Calculated properties

* SiO2 on Si(110), Si atom (bonded to 2 O at 1.61 to 1.62 Å, 1 S at 2.11 Å and 1 Si at 2.33 Å; bonded to the added S; 1.3 Å into the amorphous SiO2 from the interface) at a Si dangling bond (backed by two O and one Si) with added SH (charge 0; 2.1 Å into the amorphous SiO2 from the interface) in a stack: PBEsol ΔSCF on HSE06 geometries (remark: atoms' shifts narrowly missed their lab check; one small model of the interface; the frozen core made Si's shifts 12% too large in test molecules) Si 2p chemical shift relative to the same atom in the absence of the defect 0.31 eV, Si 2p ΔBE, initial-state part (with defect minus without, same atom) 0.43 eV, final-state contribution to the Si 2p core-level shift relative to the same atom without the defect -0.12 eV